compound; symmetry; method; remark; ΔH_f [eV/atom]; experiment
SrCa₂Zn₂; I4/mmm, tetragonal; MACE-MPA-0 (machine-learned potential); -; -0.13; -
Y6Cu2ZnAg3; I4mm; PBEsol; -; -0.30; -
SrLaAg₂Ge₂; P3̄m1, trigonal; PET-OMAD-S (machine-learned potential); doubtful: it relaxed to a cell whose proportions differ from the given one's by over 8%; -0.60; -
SrTa₂O₆; P3̄1m, trigonal; PBEsol; -; -3.07; -
SrZrO₃; C2/c, monoclinic; r2SCAN+D3(BJ); -; -3.51; SrZrO3 (Pnma): formation enthalpy -1767.3 kJ/mol (298 K)
SnGe₂; I4₁/amd, tetragonal; r2SCAN; -; 0.05; -
Nb₃Au; Pm3̄n, cubic; r2SCAN; -; -0.13; -
Lu3Ru2Ge3; Cmcm; PBEsol; -; -0.78; -
Cs₃RbPd₂Se₄; Cm, monoclinic; PBEsol; -; -0.91; -
Mg3Sc4Hf; P4/mmm; r2SCAN; -; -0.03; -
La₂PtAs₂; P6₃/mmc, hexagonal; HSE06; doubtful: it includes the strain energy of another functional's geometry; -1.65; -
ScAu₂Si; Cmcm, orthorhombic; PET-MAD-S 1.6 (machine-learned potential); -; -0.63; -
Mo₃Re₂S₁₀; Cm, monoclinic; BEEF-vdW; doubtful: it includes the strain energy of another functional's geometry; -0.65; -
LaIrGe₂Si; I4mm, tetragonal; PBEsol; -; -0.80; -
Ge2ZrSnS2Se6; P1; r2SCAN+rVV10; -; -0.56; -
BaSr₇Pb₂Te₁₀; Amm2, orthorhombic; PET-MAD-S 1.6 (machine-learned potential); -; -1.76; -
InAl₂Se₃; C2/m, monoclinic; r2SCAN+D3(BJ); -; -0.74; -
Zr3TiO8; Cm; r2SCAN; -; -3.62; -
Pb₆SnSe₂Te₅; I4mm, tetragonal; BEEF-vdW; doubtful: it includes the strain energy of another functional's geometry; -0.43; -
ZrMoSi; Pnma; LDA; doubtful: it includes the strain energy of another functional's geometry; -0.75; -
Sc4RhPt2Zn; R-3m; PET-MAD-S 1.6 (machine-learned potential); -; -1.09; -
La₂PtSe; P6₃/mmc, hexagonal; PET-OMAD-S (machine-learned potential); -; -1.52; -
SrYAgSSe₂; Cmcm, orthorhombic; PBEsol; -; -1.59; -
CoB; Pnma; RPA@r2SCAN; -; -0.24; -